| Compound | Space group | Functional | N(E) within ~0.2 eV of E_F [states/eV per atom] |
|---|---|---|---|
| AuMgP | P63/mmc | PBEsol | 0.203 |